Calculations on an iron atom occupying an indium lattice site in bixbyite In$_{2}$O$_{3}$ (S$_{6}$ In site, q = 0, 5 unpaired spins) with r²SCAN yield a minimum principal value of the onsite force-constant tensor Φ$_{ii}$ of the iron atom of 7.7 eV/Å², an on-site force constant of Fe along the intermediate principal axis of 12.1 eV/Å² and an on-site force constant of Fe along the stiffest direction of 12.1 eV/Å².

With HSE06, we obtain for an iron atom occupying a silicon lattice site in 3C-SiC (zero net charge) (remark: from a small supercell, whose images affect the defect strongly) an onsite force constant Φ$_{ii}$ of the iron atom along any direction of 24.5 eV/Å².